DFT results

Task: estimate the MACE-MPA-0 (machine-learned potential) result for RuW (Fd-3m, no. 227).
Answer: volume 14.9 Å³/atom

Q: What does PBE+D3(BJ) give for PtSnS3Se (P3m1, no. 156) (-0.8% biaxial strain in the (0001) plane)?
A: The volume is 21.0 Å³/atom.

Task: estimate the MACE-MPA-0 (machine-learned potential) result for TiZrPb2O6 (P4mm, no. 99).
Answer: volume 14.3 Å³/atom

Q: What does rSCAN give for Ta2AlScO8 (P2, no. 3)?
A: The volume is 10.8 Å³/atom.